Calculations on Pd(BF4)F (space group P4/n) with r²SCAN yield a density ρ of 4.03 g/cm³, an energy relative to competing phases of -8 meV atom⁻¹ and a cohesive energy of the solid of 4.42 eV/atom.
Calculations on VOF (space group P41212) (transition: Curie) with r²SCAN+rVV10 fit to orders, Monte Carlo yield a Curie temperature from exchange parameters fitted to energies of magnetic configurations of 211 K.
Calculations on Li2MnS2 (space group Fdd2) with r²SCAN yield an atomic volume of 18.2 Å³/atom.
Calculations on Mn2CoNiSb2 (space group P-4m2) with r²SCAN yield a magnetic moment per atom of 1.20 Bohr magnetons per atom.
With r²SCAN+rVV10, we obtain for TlHgSbTe3 (space group Cmcm) a shear modulus of 16 GPa and a tensile modulus of 41 GPa.
With GGA-PBEsol, we obtain for Tl2PbO2 (space group P-3m1) a formation energy of -0.71 eV/atom.
With HSE, we obtain for Cs5Pb3F15 (space group P63mc) a theoretical direct band gap of 2.80 eV.
Calculations on BPO4 (space group P-43n) with DD-RSH-CAM yield a theoretical band gap of 12.27 eV.
Calculations on TiH (space group F-43m) with r²SCAN yield a density ρ of 4.02 g/cm³, an energy relative to competing phases of 72 meV atom⁻¹, a cohesive energy of the solid of 3.86 eV/atom and an electronic density of states at the Fermi level N(E_F) of 0.76 per eV per atom.
Calculations on Y2Sc5Cl10 (space group Cm) with r²SCAN yield a density ρ of 2.82 g/cm³, an energy relative to competing phases of 31 meV atom⁻¹, a cohesive energy of the solid of 4.43 eV/atom and an electronic density of states at the Fermi level N(E_F) of 0.23 per eV per atom.
Calculations on Mn2FeIrAs2 (space group P-4m2) with r²SCAN yield a magnetic moment per atom of 0.81 Bohr magnetons per atom.
Calculations on Mn4FeCo2 (space group P4/nmm) with r²SCAN yield a formation energy of -0.16 eV/atom.